DFT results

DFT (PBEsol) predicts that PdNi6 in C2/m has a magnetic moment of 0.61 μB/atom.
r2SCAN meta-GGA predicts that CdSn4PbSe6 in P2/m (on the lattice of PbSn4ZnSe6) has a mean nearest-neighbour (NN) spacing of 2.900 Å and an average distance from the Cd site to its 6 nearest neighbors of 2.908 Å.
PET-OMat-S (machine-learned potential) gives TlHBr2 in I4/mcm an elastic stiffness constant C44 of 4.75 GPa, a VRH Poisson's ratio of 0.311, a polycrystalline longitudinal sound velocity of 2.042 km/s, a polycrystalline transverse sound velocity of 1.070 km/s and a Θ_D (elastic) of 115.0 K.
optPBE-vdW gives Nb3GaN in Cmcm (+1.6% biaxial strain in the (001) plane, other dimensions held) a density of states within about 0.2 eV of the Fermi energy of 0.506 states/eV per atom.